monoclinic Li<sub>2</sub>Ni<sub>2</sub>TeO<sub>6</sub> (C2); r2SCAN+U; magnetic moment: 0.00 μB per atom
tetragonal BaTi<sub>2</sub>Rh<sub>4</sub>Ge<sub>2</sub> (P4/mmm); DFT-r2SCAN; density: 8.08 g/cm³; energy above competing phases: 1 meV/atom; cohesive energy: 5.37 eV/atom; states at Fermi level: 0.27 per eV per atom
triclinic Ba<sub>2</sub>SrTaO<sub>6</sub> (P1); DFT-PBEsol; formation energy: -2.85 eV per atom
monoclinic AuPS<sub>4</sub> (C2/m); DFT-r2SCAN; mass that the first step takes up as O2: 11.2 %
monoclinic KNbMoO<sub>6</sub> (Pm); DFT-r2SCAN; formation energy: -2.42 eV per atom
Sc2FeCo3 (R-3m); DFT-r2SCAN; density: 6.42 g/cm³; energy above competing phases: -7 meV/atom; cohesive energy: 4.76 eV/atom; states at Fermi level: 0.65 per eV per atom
cubic LiNbOsSn (F-43m); DFT-r2SCAN; formation energy: -0.37 eV per atom
orthorhombic TaMnCo<sub>2</sub>As<sub>2</sub> (Pmn2<sub>1</sub>); DFT-PBE; largest atomic moment: 3.21 μB; magnetisation: 0.55 T; size of the spin polarisation at Fermi level: 47 %; lead of parallel spins over the best other order: 118.1 meV per magnetic atom
orthorhombic Ni<sub>4</sub>SiAs (Pmn2<sub>1</sub>); DFT-r2SCAN; theoretical band gap: 0.00 eV
cubic ZnZrF<sub>6</sub>; DFT-HSE06; magnetic moment: 0.00 μB per atom
orthorhombic SrTaF<sub>7</sub> (Cmcm); DFT-HSE06; theoretical band gap: 7.25 eV
orthorhombic LiGdO<sub>2</sub> (Pnma); DFT-r2SCAN; largest atomic moment: 6.87 μB; magnetisation: 0.00 T; lead of parallel spins over the best other order: -4 meV per magnetic atom